First-principles data

Q: What does r2SCAN+rVV10 give for the reaction [C6H17N2Si]* + Mo(PhEt)2 → [C6H17N2Si]Mo(PhEt)* + PhEt (Mo(PhEt)2 = bis(ethylbenzene)molybdenum) at a full inhibitor layer of bis(dimethylamino)dimethylsilane (bound by SiMe2(NMe2)2 → SiC6H17N2* + ½ H2; 2.0 per nm²) on bare Mo(110) (1.54 nm² cell) (remark: an unconfirmed saddle)?
A: The Mo–N distance between the reacting atoms in the transition state is 2.94 Å, the reacting molybdenum–carbon distance at the transition state, shortest of 6 is 2.21 Å and the largest of 6 reacting Mo–C interatomic distances at the saddle point is 3.51 Å.

Task: estimate the DFT-r2SCAN result for a Ga atom (bonded to 4 O; to 5 O without the defect; 2.39 Å from the defect) at an O vacancy (charge 0; the missing O was bonded to 2 In, 1 Ga and 1 Zn; nearest metals In at 2.1 Å, Zn at 2.2 Å, In at 2.3 Å, Ga at 2.4 Å and Zn at 3.3 Å) in amorphous InGaZnO4 (remark: not checked against measurements; a learned potential made the glass; with the core hole its sign may differ).
Answer: initial-state contribution to the Ga 1s binding energy shift from the average over Ga atoms in the defect-free film 0.90 eV and initial-state Ga 1s core-level binding energy shift relative to the same atom in the defect-free structure 0.49 eV

Q: What does transition-state theory on ωB97M-V//r2SCAN+rVV10 give for pentanenitrile adsorbed on a-Al2O3 slab with 7.2 surface OH per nm² (1.11 nm² surface unit cell) (remark: not checked against measurements; one patch of a glass that a learned potential made; the slab has a lower form)?
A: The Arrhenius activation energy E_a,des for desorption of the intact molecule, T = 250 °C is 1.08 eV, the lg(k_des/s⁻¹), molecular desorption, T = 150 °C is 4.8, the lg(k_des/s⁻¹), molecular desorption, T = 250 °C is 7.3, the lg(k_des/s⁻¹), molecular desorption, T = 350 °C is 9.0 and the lg(k_des/s⁻¹), molecular desorption, T = 450 °C is 10.2.

Task: estimate the transition-state theory on r2SCAN-D4//PBE0-D3(BJ) result for the gas-phase reaction SiBr4 + H2O → SiBr3(OH) + HBr (remark: not checked against measurements; the barrier from the reactants' complex may be much higher).
Answer: log10(k′/s⁻¹), with k′ the pseudo-first-order rate constant at 100 Pa co-reactant and 200 °C -4.8, log10(k′/s⁻¹), with k′ the pseudo-first-order rate constant at 100 Pa co-reactant and 300 °C -3.5 and log10(k′/s⁻¹), with k′ the pseudo-first-order rate constant at 100 Pa co-reactant and 400 °C -2.5

Task: estimate the PBE0-D3(BJ)/SMD//B3LYP-D4 result for the aqueous cleavage of the B-O bond of B(OH)2-OSi(OH)3 (a cluster model of borosilicate glass) by OH⁻ with N(CH3)4⁺ (3 further explicit waters, etchant at 1 mol/L, its parts already together, associative path) (remark: this method missed its lab check; the change with temperature is unreliable).
Answer: lg(k/s⁻¹) per bond from Eyring theory at 80 °C and c(preassociated etchant) = 1 mol/L 6.8

Q: What does DFT (LDA) give for Mg-Si co-doped wurtzite GaN with 25% Mg and 25% Si on the cation sites (fully relaxed, single Ga24Mg12Si12N48 SQS, single domain) (remark: not checked against measurements)?
A: The elastic tensor component C11 is 332 GPa, the elastic tensor component C12 is 131 GPa, the elastic tensor component C13 is 103 GPa, the elastic tensor component C33 is 347 GPa and the elastic tensor component C44 is 93 GPa.

Task: estimate the PBEsol on rescaled r2SCAN geometries result for the V_Al–H complex in Al1 C1 Ti2 in P63/mmc (H adjacent to 3 Ti) (remark: not checked against measurements).
Answer: E_b of interstitial H to the vacancy (no ZPE, E_b > 0 for attraction) 0.61 eV and H–vacancy binding energy (relative to interstitial H, positive for attraction, with r2SCAN ZPE correction) 0.64 eV

Q: What does r2SCAN on HSE06 geometries give for an oxygen vacancy neighboring a germanium vacancy (V_O–V_Ge) in rutile germanium(IV) oxide (charge -1, spin 1/2, about Cs symmetry, nucleus: Ge with 6 O at 1.78 to 1.95 Å, 3.34 Å from the atom with the most spin, mean of 2 alike)?
A: The C_Q(⁷³Ge) is 40.8 MHz and the Voronoi spin population of the atom is -0.001 electrons.

Q: What does CCSD(T)//ωB97X-D3(BJ) give for the gas-phase dissociative electron attachment e⁻ + PH(NHMe)2 → P(NHMe)2⁻ + H (remark: not checked against measurements)?
A: The thermochemical reaction threshold ΔE(0 K) is 2.73 eV.

Task: estimate the harmonic transition-state theory on optB88-vdW//rev-vdW-DF2 result for the reaction Mo(C6H6)2* → Mo(cyclo[CCHCHCHCHCH])(C6H6)* + H* on Si-terminated tetragonal MoSi2(112) (remark: the same calculation in rev-vdW-DF2 missed its lab check on barriers; the barrier may be too low, as DFT didn't follow the whole path; no saddle, as the path falls straight to the products).
Answer: log10 of the rate constant of the forward reaction in s⁻¹ at 200 °C 8.3, log10 of the rate constant of the forward reaction in s⁻¹ at 300 °C 9.0, log10 of the rate constant of the forward reaction in s⁻¹ at 400 °C 9.6, log10(k_rev/s⁻¹) at 300 °C, per site at unit coverages -10.9 and log10 of the fraction of gas-phase collisions with the surface that lead to reaction at 300 °C 0.0

Q: What does DFT-r2SCAN give for an O atom (bonded to 1 In, 1 Ga and 2 Zn; 3.09 Å from the defect) at an O vacancy (charge 0; the missing O was bonded to 1 Ga and 2 Zn; nearest metals Ga at 1.5 Å, Zn at 1.6 Å, Zn at 2.0 Å, Zn at 3.5 Å and Zn at 3.6 Å) in amorphous In-Ga-Zn-O (In:Ga:Zn = 1:1:2) (remark: such values missed their lab check; a learned potential made the glass)?
A: The ¹⁷O C_Q is -2.91 MHz and the η_Q is 0.53.

Q: What does DD-r2SCAN + one-dimensional multiphonon theory with HSE06 coupling give for a substitutional zinc impurity at the lanthanum site (Zn_La) in hexagonal lanthanum sesquioxide (M_tot = 1 μ_B at q = 0, M_tot = 0 μ_B at q = -1) (remark: the same atoms are lower as another defect; the host also self-traps holes; from an extrapolated curve; near or past the s-wave limit, so it only shows fast capture; such values missed their lab check badly, and real capture can be far faster)?
A: The σ_p (direct multiphonon, 300 K, q = -1) is 4.1e-14 cm².

Task: estimate the DFT-r2SCAN result for wurtzite AlN with Mg on 8.33% of the cation sites and Ti on 8.33% of the cation sites ((0001) film at -3% biaxial strain, one quasi-random Al40Mg4Ti4N48 cell, single domain) (remark: the same calculation in r2SCAN+rVV10 missed its lab check).
Answer: piezoelectric modulus d33,f of a laterally clamped film along the surface normal 2.84 pm/V

Task: estimate the RPBE//r2SCAN+rVV10 result for the etch step (*Ge)2GeF2 + HF(g) → (*Ge)GeF3 + *GeH (HF breaking the Ge-Ge back bond; once the site has reacted with 1 F2) on F/Ge(111) at a coverage of one F on every top-layer Ge atom (1.25 nm² supercell) (remark: not checked against measurements; an adsorbed atom starts beneath the surface).
Answer: binding energy of the reactant to the surface (negative if bound) 0.04 eV

Q: What does r2SCAN+rVV10 give for a free-standing (112) slab of tetragonal (P42/nmc) HfO2 with 8 cation layers (indices for (a, b, c) = (3.6, 3.6, 5.2) Å, 1 NH3(ads) per 36 Å² on each side) (remark: not checked against measurements; it may have no barrier to the lower form; only metastable)?
A: The vertical distance from cation layer 1 to cation layer 2, counted from the surface and averaged over the upper and lower faces is 1.651 Å, the vertical distance from cation layer 2 to cation layer 3, counted from the surface and averaged over the upper and lower faces is 1.876 Å, the vertical distance from cation layer 3 to cation layer 4, counted from the surface and averaged over the upper and lower faces is 1.807 Å and the vertical distance from cation layer 4 to cation layer 5, counted from the surface and averaged over the upper and lower faces is 1.804 Å.

Q: What does r2SCAN-D4//ωB97X-D3(BJ) give for the gas-phase dissociative ionization e⁻ + SnMe(OMe) → SnMe + OCH3⁺ (rearranged) + 2 e⁻ (remark: not checked against measurements)?
A: The thermochemical reaction threshold ΔE(0 K) is 10.67 eV.

Task: estimate the DFT-HSE06 result for complex of Ti_W and a nearby H adatom in unsupported monolayer 2H-WSe2 (remark: the same atoms are lower as another defect; the spin is unsure; such sites, shapes and spins missed their lab check).
Answer: net magnetic moment from spin at q = +1 2 μB

Task: estimate the r2SCAN+rVV10 result for tetragonal (P42/nmc) HfO2 with Be on 3.12% of the cation sites and compensating vacancies on 1.56% of the O sites (clamped to the polar phase's (111) plane at +2% biaxial strain, in its own lowest orientation, one quasi-random Hf31BeO63 cell) (remark: this method missed its lab check; the tetragonal cell is distorted, and is tetragonal only on average).
Answer: average low-frequency dielectric constant at constant strain 27.4, strain-clamped static relative permittivity normal to the film, c axis at about 55° to the normal 24.0, lowest eigenvalue of the clamped static dielectric tensor 20.1, intermediate principal value of the clamped static dielectric tensor 27.6 and highest principal static relative permittivity at constant strain 34.5

Q: What does HSE06 on r2SCAN+rVV10 geometries give for a van der Waals heterostructure of monolayer HfS2 on polar monolayer Ga2S3 (α-In2Se3 structure) (1×1 on 1×1 supercell, polar layer strained to match, polarization pointing away from HfS2, which sits on the sixfold-coordinated side) (remark: not checked against measurements)?
A: The calculated band gap is 2.05 eV.

Task: estimate the DFT-r2SCAN result for an H atom (neighbours Zn at 1.68 Å (which has 3 O), In at 1.98 Å (5 O); nearest O at 2.44 and 2.72 Å) at interstitial H (charge -1; as H on metal; nearest metals Zn at 1.7 Å, In at 2.0 Å, In at 2.6 Å, Zn at 3.0 Å and Ga at 3.1 Å) in amorphous In-Ga-Zn-O (In:Ga:Zn = 1:2:1) (remark: such values missed their lab check, which had only other elements; a learned potential made the glass; usually not the lowest form at this charge).
Answer: NQCC C_Q for ²H 0.044 MHz and η_Q 0.61

Task: estimate the DD-PBE0 on r2SCAN geometries result for Mo interstitial in a-HfSiO4 (E_F halfway between the valence and conduction band edges) (remark: not checked against measurements; a learned potential made the glass; a higher charge may be more stable).
Answer: lowest-energy charge state 2 e

Task: estimate the DFT-PBEsol result for a freestanding [110]-oriented nanowire, 0.66 nm in diameter, of cobalt monoaluminide (CoAl) in Pm-3m (wire stoichiometry Al6Co6, 12 atoms in the 1D unit cell, temperature 300 K, axial current flow) (remark: not checked against measurements).
Answer: ballistic Landauer conductance 3.33 G₀, ballistic conductance per unit area 0.763 ×10¹⁵ S/m², ballistic conductance per area normalized to the bulk value 1.75, bulk-normalized conductivity (CRTA, same τ as bulk) 1.04 and percentage of ballistic conductance carried by majority-spin electrons 57 %

Task: estimate the DFT-HSE06 result for a substitutional lithium impurity at the germanium site (Li_Ge) in ordered Ge0.25Si0.75 in P-4m2 (chemically ordered alloy) (remark: a charge may not be stable; unreliable, as a larger cell changes the relaxation energy greatly; this method missed its lab check on levels).
Answer: E_rel (h⁺ capture at q = -1) 0.22 eV and average phonon energy ⟨ħω⟩ for hole trapping at a defect of charge -1 31 meV

Task: estimate the r2SCAN + Kubo-Greenwood on PBEsol geometries result for germanium atoms randomly occupying silicon lattice sites in titanium disilicide (TiSi2) in Fddd (Si-site fraction 18%, overall site fraction 11.9/100, no phonons, direction-averaged) (remark: not checked against measurements; over 15% unsure, as the sampled cells differ; the extrapolation to zero broadening is over 20% unsure; may be somewhat high, as the method gives the perfect crystal a resistivity too).
Answer: residual electrical resistivity 4.2 uOhm cm and ρ_res/c (c = defect concentration) 0.35 μΩ cm per % of sites